Calculated properties

Calculations on Hf(NMe2)4 adsorbed on aminated monoclinic HfO2(001), with 3.8 bridging NH2 and 3.8 bridging OH per nm² (coverage 0.95 per nm², reacted: HfC8H25N4 (with H from the surface, on N and O)) with ωB97M-V//r2SCAN+rVV10 (remark: not checked against measurements; the surface is metastable, as it has a lower form; other products may be lower) yield an energy change on reactive adsorption of the gas-phase molecule (negative if exothermic) of -2.34 eV.

Calculations on an In atom (bonded to 5 O at 2.08 to 2.63 Å) in amorphous 1:3:6 indium-gallium-zinc oxide (pristine, quenched model 2) with HSE06 on r2SCAN geometries (remark: such values missed their lab check, which had only other elements; a learned potential made the glass) yield an indium-115 quadrupolar coupling C_Q of 257 MHz.

Calculations on orthorhombic platinum monosilicide (r²SCAN geometry, b < a < c setting) with LAK + Boltzmann transport with a constant mean free path (remark: not checked against measurements; the lattice has imaginary phonons at 295 K in one or more functionals) yield a Δρ⊥/ρ0 (orbital, averaged over three axes, Bλ = 100 T·nm) of 1.4 %, a Δρ⊥/ρ0 (orbital, averaged over three axes, Bλ = 1000 T·nm) of 33 %, a longitudinal orbital magnetoresistance Δρ/ρ at Bℓ = 100 T nm, averaged over three axes of 0.50 % and a longitudinal orbital magnetoresistance Δρ/ρ at Bℓ = 1000 T nm, averaged over three axes of 10 %.

Calculations on oxygen vacancy near the Al2O3/GaN(0001) interface (1.1 Å into amorphous Al2O3 from interface 2 (N face, (000-1), of GaN), site bonded to 3 Al) with TASK (remark: one site in one model; a nearby site is lower; a lower state of another sort isn't counted; the defect moves or rebonds away from this site; a lower structure may be missing; the same calculation in HSE06 missed its lab check) yield an effective correlation energy U_eff at charge state +1 of 0.04 eV.

Calculations on 4-atom molybdenum cluster on the (0001) surface of cobalt (lowest in energy among the flat-lying isomers) with RPBE yield a min. d(Mo–Mo), intracluster of 2.39 Å, a nearest-neighbor distance to a surface Co atom of 2.46 Å, a cluster net charge from Bader analysis of 0.70 e, a Hirshfeld net spin population N↑ − N↓ of the cluster of 0.3 μB and an adhesion energy from a single-point free-cluster reference at the supported geometry (positive if bound) of 8.56 eV.

With r2SCAN + a Boltzmann size-effect model, we obtain for rock-salt tin monophosphide (No. 225) (J ⟂ [1-10] within the (110) surface plane, single crystal, Fuchs-Sondheimer-type diffuse surfaces with p = 0) (remark: not checked against measurements; its bulk resistivity comes from a calculation that missed its lab check) a resistivity of a 5 nm wide square wire at 295 K of 19.6 μΩ·cm, a resistivity of a 10 nm wide square wire at 295 K of 14.4 μΩ·cm and a resistivity of a 20 nm wide square wire at 295 K of 11.7 μΩ·cm.

Calculations on Zn dissolved in ruthenium monoaluminide (No. 221) (rich limits from the elemental reference phases or the onset of spontaneous vacancy formation, neglecting secondary compound phases) with RPBE on r2SCAN geometries (remark: the same calculation in r2SCAN missed its lab check; this route is in doubt) yield an equilibrium Ea for Ru-vacancy-assisted diffusion from the ground-state site, Ru-rich of 3.69 eV, an activation energy for Al-vacancy-mediated diffusion at equilibrium under Ru-rich conditions, referenced to the most stable site of 5.08 eV, an activation energy for Ru-vacancy-mediated diffusion at equilibrium under Al-rich conditions, referenced to the most stable site of 2.36 eV and an equilibrium Ea for Al-vacancy-assisted diffusion from the ground-state site, Al-rich of 8.83 eV.

With DFT-LDA, we obtain for perovskite SrHfO3 with 2 Ta for Hf and 1 Sr vacancy in 8 formula units (lowest arrangement found, stress-free, space group P1, pseudocubic axes a ≤ b ≤ c) (remark: the same calculation in r2SCAN+rVV10 missed its lab check; the cell is polar, so this may be a frozen ferroelectric's response) a soft phonon frequency for polarization along a of 195 cm-1, a soft-mode wavenumber along b of 94 cm-1, a frequency of the c-polarised soft phonon of 204 cm-1, a soft-mode fraction of the ionic dielectric constant along a of 0.19, a proportion of the ionic dielectric response along b arising from the soft phonon of 0.11 and a relative weight of the soft mode in the phonon part of the permittivity (E ∥ c) of 0.11.